V₂B (space group I4/mcm, tetragonal) by r2SCAN -> nearest neighbours (B–B) 2.20 Å, nearest neighbours (V–B) 2.27 Å
Ca₂Zn₃In₅ (space group Ibam, orthorhombic) by r2SCAN -> nearest neighbours (Zn–In) 2.58 Å, nearest neighbours (Ca–In) 3.29 Å
CaTiSb (space group P4/nmm) by r2SCAN -> nearest neighbours (Ti–Sb) 2.91 Å, nearest neighbours (Ca–Sb) 3.14 Å
BaCaCuSb2 (space group Cmc21) by r2SCAN+rVV10 -> nearest neighbours (Cu–Sb) 2.67 Å, nearest neighbours (Ca–Cu) 3.08 Å, nearest neighbours (Ba–Sb) 3.46 Å
Rb₂MnAlSe₄ (space group Fddd, orthorhombic) by r2SCAN+rVV10 -> nearest neighbours (Al–Se) 2.39 Å, nearest neighbours (Mn–Se) 2.43 Å, nearest neighbours (Rb–Se) 3.56 Å
Y₅BiS₄ (space group C2/m, monoclinic) by r2SCAN -> nearest neighbours (Y–S) 2.74 Å, nearest neighbours (Y–Bi) 3.02 Å
Sr2GdCu2RuO8 (space group P4/mmm) by r2SCAN -> nearest neighbours (Ru–O) 1.92 Å, nearest neighbours (Cu–O) 1.93 Å, nearest neighbours (Gd–O) 2.43 Å, nearest neighbours (Sr–O) 2.74 Å
La₂MgFe₂ (space group Cmmm, orthorhombic) by r2SCAN -> nearest neighbours (Fe–Fe) 2.50 Å, nearest neighbours (La–Fe) 3.03 Å, nearest neighbours (Mg–Fe) 3.09 Å
Rb₄Ce₃NpTe₈ (space group R3̄m, rhombohedral) by r2SCAN+rVV10 -> nearest neighbours (Np–Te) 3.19 Å, nearest neighbours (Ce–Te) 3.21 Å, nearest neighbours (Rb–Te) 3.64 Å
Ce₂PuBr₈ (space group C2/m, monoclinic) by r2SCAN+rVV10 -> nearest neighbours (Pu–Br) 2.93 Å, nearest neighbours (Ce–Br) 2.95 Å
Ag₃NbO₄ (space group Pmn2₁, orthorhombic) by r2SCAN -> nearest neighbours (Nb–O) 1.82 Å, nearest neighbours (Ag–O) 2.12 Å
Y₂PSe (space group R3̄m, rhombohedral) by r2SCAN -> nearest neighbours (Y–P) 2.78 Å, nearest neighbours (Y–Se) 2.95 Å
HgGe₄I₈ (space group C2/m, monoclinic) by r2SCAN+rVV10 -> nearest neighbours (Ge–I) 2.93 Å, nearest neighbours (Hg–I) 3.60 Å
NaTlCa₂O₄ (space group Imma, orthorhombic) by r2SCAN -> nearest neighbours (Tl–O) 2.21 Å, nearest neighbours (Ca–O) 2.30 Å, nearest neighbours (Na–O) 2.32 Å
LiH₂As₃O₉ (space group P2₁/c, monoclinic) by r2SCAN -> nearest neighbours (H–O) 0.98 Å, nearest neighbours (As–O) 1.63 Å, nearest neighbours (Li–O) 1.97 Å
CsSb₄O₆Cl (space group P6/mmm, hexagonal) by r2SCAN+rVV10 -> nearest neighbours (Sb–O) 1.97 Å, nearest neighbours (Cs–O) 3.36 Å, nearest neighbours (Sb–Cl) 3.84 Å